{"formula": "cubic TbHg(110)/orthorhombic gadolinium orthogallate (100)", "xc": "r²SCAN+rVV10", "remark": "this method failed a lab check: work of separation", "work of separation [J/m²]": 2.04}
{"formula": "cubic lead(100) on trigonal germanium dioxide (10-11)", "xc": "r²SCAN+rVV10 with HSE06 band edges", "remark": "this method failed a lab check: a barrier's change between two metals on one substrate", "electron barrier [eV]": 1.16, "hole barrier [eV]": 4.27}
{"formula": "trigonal silicon ditelluride (0001)/cubic gold(111)", "xc": "r²SCAN+rVV10", "work of separation [J/m²]": 1.00, "shortest distance across [Å]": 2.71, "contact potential [eV]": -0.17}
{"formula": "Zn0.8125Mg0.1875S0.0625Se0.9375–GeSn (Sn content 6.25%) heterointerface, (110) orientation, at the in-plane lattice constant of GaAs", "xc": "HSE06 + spin-orbit coupling", "remark": "this method failed a lab check: barrier for electrons", "electron barrier from the first layer into the second [eV]": -0.197}
{"formula": "gadolinium diboride–germanium(001) interface", "xc": "r²SCAN with HSE06 band edges", "remark": "this method failed its lab check; 4f levels left out", "electron barrier [eV]": 0.18, "hole barrier [eV]": 0.47}
{"formula": "cubic BaNbO3(110)/cubic Co2MnSi(110)", "xc": "r²SCAN+rVV10", "shortest distance across [Å]": 1.85, "contact potential [eV]": -1.38}
{"formula": "tetragonal Ta2Ni(110) on hexagonal CaAgP(10-10)", "xc": "r²SCAN+rVV10 with HSE06 band edges", "remark": "this method failed a lab check: a barrier's change between two metals on one substrate", "electron barrier [eV]": -0.20, "hole barrier [eV]": 0.34}
{"formula": "tetragonal zinc germanium phosphide (110)/cubic calcium fluoride (110) heterojunction", "xc": "r²SCAN+rVV10 with HSE06 band edges", "valence offset (film less substrate) [eV]": 5.31, "conduction offset (film less substrate) [eV]": -2.31}